{"compound": "amorphous-phase Ru36W54C10", "system": "generated by melt quenching", "method": "PBEsol", "remark": "a learned potential made the glass", "shortest distance from C to the nearest C [Å]": 2.94, "shortest distance from C to the nearest Ru [Å]": 1.98, "shortest distance from C to the nearest W [Å]": 2.00, "shortest distance from Ru to the nearest Ru [Å]": 2.33, "shortest distance from Ru to the nearest W [Å]": 2.36, "shortest distance from W to the nearest W [Å]": 2.55}